Simulation summary

wurtzite gallium mononitride, substitutional Be impurity at the Ga site (Be_Ga), total magnetization (μB): 1 for q = 0, 0 for q = -1
functional: DD-r2SCAN
remark: this level is far from its measurements; such values missed their lab check
effective phonon energy ħΩ in charge state 0, along the 0/-1 configuration coordinate: 35 meV
Franck–Condon shift dFC in charge state -1, from the geometry of charge state 0: 1.24 eV
Huang–Rhys factor on the q = -1 potential energy surface, starting from the q = 0 structure: 24
effective phonon energy ħΩ in charge state -1, along the 0/-1 configuration coordinate: 50 meV
free-to-bound emission linewidth at 0 K (electron capture in charge state 0): 0.45 eV

indium gallium zinc oxide (InGaZnO4) (P2/m, no. 10), Zn-on-In antisite defect (Zn_In), ordered-cation cell, In site, coordination number 6 (O), d_avg = 2.19 Å, M = 1 μB (q = 0), M = 0 μB (q = -1), metastable at q = -1
functional: r2SCAN
remark: such values missed their lab check
effective phonon energy ħΩ in charge state 0, along the 0/-1 configuration coordinate: 32 meV
Franck–Condon shift dFC in charge state -1, from the geometry of charge state 0: 0.44 eV
Huang–Rhys factor on the q = -1 potential energy surface, starting from the q = 0 structure: 8.0
effective phonon energy ħΩ in charge state -1, along the 0/-1 configuration coordinate: 42 meV
free-to-bound emission linewidth at 0 K (electron capture in charge state 0): 0.40 eV

monoclinic hafnium dioxide, substitutional Li impurity at the Hf site (Li_Hf), total spin moment of 0 μB in the -1 charge state and 1 μB in the -2 charge state, with a metastable structure in the -2 charge state
functional: HISS
remark: one charge is never the lowest (negative U); one vibration describes it poorly; such values missed their lab check
effective phonon energy ħΩ in charge state -1, along the -1/-2 configuration coordinate: 98 meV
effective phonon energy ħΩ in charge state -2, along the -1/-2 configuration coordinate: 37 meV

monoclinic gallia, substitutional Mg impurity at the Ga site (Mg_Ga), Ga site, CN = 6 (O), d_avg = 2.00 Å, M = 2 μB (q = +1), 1 μB (q = 0), metastable at q = 0
functional: HSE06
remark: such values missed their lab check
effective phonon energy ħΩ in charge state +1, along the +1/0 configuration coordinate: 30 meV
Franck–Condon shift dFC in charge state 0, from the geometry of charge state +1: 1.12 eV
Huang–Rhys factor on the q = 0 potential energy surface, starting from the q = +1 structure: 26
effective phonon energy ħΩ in charge state 0, along the +1/0 configuration coordinate: 37 meV

alpha-quartz silicon(IV) oxide, substitutional P impurity at the O site (P_O), total spin moment of 1 μB in the +4 charge state and 0 μB in the +3 charge state, with a metastable structure in the +4 charge state
functional: r2SCAN
remark: it has rearranged away from the named sites; one charge is never the lowest (negative U); an unsure charge correction; one vibration describes it poorly; one charge would lose its carrier to a band; such values missed their lab check
effective phonon energy ħΩ in charge state +4, along the +4/+3 configuration coordinate: 43 meV
Huang–Rhys factor on the q = +3 potential energy surface, starting from the q = +4 structure: 79
effective phonon energy ħΩ in charge state +3, along the +4/+3 configuration coordinate: 33 meV
free-to-bound emission linewidth at 0 K (electron capture in charge state +4): 0.48 eV

monoclinic zirconium oxide (P21/c, no. 14), substitutional Al impurity at the Zr site (Al_Zr), total magnetization (μB): 1 for q = 0, 0 for q = -1
functional: HSE06
remark: the same atoms are lower as another defect; such values missed their lab check
effective phonon energy ħΩ in charge state 0, along the 0/-1 configuration coordinate: 35 meV
Franck–Condon shift dFC in charge state -1, from the geometry of charge state 0: 1.43 eV
Huang–Rhys factor on the q = -1 potential energy surface, starting from the q = 0 structure: 34
effective phonon energy ħΩ in charge state -1, along the 0/-1 configuration coordinate: 38 meV
free-to-bound emission linewidth at 0 K (electron capture in charge state 0): 0.58 eV

β-trisilicon tetranitride, substitutional Al impurity at the Si site (Al_Si), total magnetization (μB): 1 for q = 0, 0 for q = -1
functional: DD-r2SCAN
remark: such values missed their lab check
effective phonon energy ħΩ in charge state 0, along the 0/-1 configuration coordinate: 63 meV
Franck–Condon shift dFC in charge state -1, from the geometry of charge state 0: 1.01 eV
Huang–Rhys factor on the q = -1 potential energy surface, starting from the q = 0 structure: 12
effective phonon energy ħΩ in charge state -1, along the 0/-1 configuration coordinate: 73 meV
free-to-bound emission linewidth at 0 K (electron capture in charge state 0): 0.69 eV

hexagonal lanthanum(III) oxide, substitutional Zn impurity at the La site (Zn_La), total magnetization (μB): 3 for q = +2, 2 for q = +1
functional: DD-r2SCAN
remark: the same atoms are lower as another defect; the spin is unsure; such values missed their lab check
effective phonon energy ħΩ in charge state +2, along the +2/+1 configuration coordinate: 22 meV
Franck–Condon shift dFC in charge state +1, from the geometry of charge state +2: 1.16 eV
Huang–Rhys factor on the q = +1 potential energy surface, starting from the q = +2 structure: 39
effective phonon energy ħΩ in charge state +1, along the +2/+1 configuration coordinate: 25 meV
free-to-bound emission linewidth at 0 K (electron capture in charge state +2): 0.47 eV

wurtzite ZnO (P63mc), Mn on Zn's site, net spin 3 μB at charge +2 and 4 μB at charge +1
functional: DD-r2SCAN
remark: such values missed their lab check
effective phonon energy ħΩ in charge state +2, along the +2/+1 configuration coordinate: 45 meV
Franck–Condon shift dFC in charge state +1, from the geometry of charge state +2: 1.29 eV
Huang–Rhys factor on the q = +1 potential energy surface, starting from the q = +2 structure: 27
effective phonon energy ħΩ in charge state +1, along the +2/+1 configuration coordinate: 45 meV

diamond cubic elemental silicon (Fd-3m, no. 227), vacancy–O defect pair (V_Si–O_i), total magnetization (μB): 1 for q = +1, 0 for q = 0
functional: HSE06
remark: a lower electronic state was found; one vibration describes it poorly; such values missed their lab check
effective phonon energy ħΩ in charge state +1, along the +1/0 configuration coordinate: 16 meV
Huang–Rhys factor on the q = 0 potential energy surface, starting from the q = +1 structure: 27
effective phonon energy ħΩ in charge state 0, along the +1/0 configuration coordinate: 13 meV
free-to-bound emission linewidth at 0 K (electron capture in charge state +1): 0.10 eV

hafnium zirconate (HfZrO4) (Pc, no. 7), substitutional Ga impurity at the Hf site (Ga_Hf), total spin moment of 2 μB in the +1 charge state and 1 μB in the 0 charge state, with a metastable structure in the +1 charge state
functional: r2SCAN
remark: the same atoms are lower as another defect; one charge would lose its carrier to a band; such values missed their lab check
effective phonon energy ħΩ in charge state +1, along the +1/0 configuration coordinate: 18 meV
Franck–Condon shift dFC in charge state 0, from the geometry of charge state +1: 0.71 eV
Huang–Rhys factor on the q = 0 potential energy surface, starting from the q = +1 structure: 18
effective phonon energy ħΩ in charge state 0, along the +1/0 configuration coordinate: 30 meV
free-to-bound emission linewidth at 0 K (electron capture in charge state +1): 0.46 eV